Calculated properties

When ReW2O9 in P-3m1 is calculated with TPSS (remark: doubtful: it includes the strain energy of another functional's geometry), the energy of formation is -1.88 eV/atom.

When TiSi2-type titanium digermanide is calculated with optB88-vdW (remark: doubtful: it includes the strain energy of another functional's geometry), the energy of formation is -0.32 eV/atom.

When Hf2Te2H3F in Fmmm, No. 69 is calculated with PET-MAD-S 1.6 (machine-learned potential), the energy of formation is -0.76 eV/atom.

When HfWN2O2 in Pc is calculated with DFT (LDA) (remark: doubtful: it includes the strain energy of another functional's geometry), the energy of formation is -2.12 eV/atom.

We ran SevenNet-l3i5 (machine-learned potential) on monoclinic GaAlO3 in C2/m and found that its energy of formation is -2.41 eV/atom.

When SnBiSbTe4 in R3m is calculated with PET-MAD-S 1.6 (machine-learned potential) (remark: doubtful: it includes the strain energy of another functional's geometry), the energy of formation is -0.23 eV/atom.

We ran PET-MAD-S 1.6 (machine-learned potential) on HfSnGe2Si2N8 in Pm and found that its energy of formation is -0.68 eV/atom.

When Heusler TiFe2Sn is calculated with DFT-PBEsol, the energy of formation is -0.35 eV/atom.

We ran DFT (r2SCAN) on GeSi3C3Sn in P3m1, No. 156 and found that its energy of formation is 0.35 eV/atom.

We ran DFT-PBE on Ca2NbTiO6 in P4/mmm, No. 123 and found that its energy of formation is -3.04 eV/atom.

When FeMn in P4/mmm is calculated with PET-OMat-S (machine-learned potential), the energy of formation is 0.00 eV/atom.

We ran DFT-PBE on HfTiN2 in P4/mmm, No. 123 (remark: doubtful: it includes the strain energy of another functional's geometry) and found that its energy of formation is -1.77 eV/atom.

When PdSeS in P21/c, No. 14 is calculated with DFT (r2SCAN) (remark: doubtful: it includes the strain energy of another functional's geometry), the energy of formation is -0.32 eV/atom.

We ran DFT-PBEsol on LiLaCdP2 in Pmmm, No. 47 and found that its energy of formation is -0.80 eV/atom.

We ran rev-vdW-DF2 on sulvanite-type Cu3TaS4 in P-43m (remark: doubtful: it includes the strain energy of another functional's geometry) and found that its energy of formation is -0.74 eV/atom.

When Ga2TeSe in P-3m1, No. 164 is calculated with r2SCAN+D3(BJ) (remark: doubtful: it includes the strain energy of another functional's geometry), the energy of formation is -0.52 eV/atom.

We ran DFT-PBEsol on Sr3As4 in Fdd2, No. 43 and found that its energy of formation is -0.97 eV/atom.

When zinc-blende CdTe in F-43m is calculated with PET-OMAD-S+D3(BJ) (machine-learned potential), the energy of formation is -0.27 eV/atom. Experiment gives it a formation enthalpy of -22.1 kcal/mol (zincblende).

We ran MACE-MPA-0 (machine-learned potential) on K2Y2S3O in Pm and found that its energy of formation is -2.09 eV/atom.

We ran DFT-PBE on Mg5HgSTe5 in Cm, No. 8 (remark: doubtful: it includes the strain energy of another functional's geometry) and found that its energy of formation is -0.82 eV/atom.

When PtCoAl in I4mm, No. 107 is calculated with DFT-PBE (remark: doubtful: it includes the strain energy of another functional's geometry), the energy of formation is -0.43 eV/atom.

When Cd3In2SnO8 in Cm, No. 8 is calculated with DFT-PBE (remark: doubtful: it includes the strain energy of another functional's geometry), the energy of formation is -1.28 eV/atom.

When ZrPI in P3m1, No. 156 is calculated with AM05 (remark: doubtful: it includes the strain energy of another functional's geometry), the energy of formation is -0.91 eV/atom.

When Au2Hg6S3O in Pmm2, No. 25 is calculated with MACE-MPA-0 (machine-learned potential) (remark: doubtful: it includes the strain energy of another functional's geometry), the energy of formation is 0.00 eV/atom.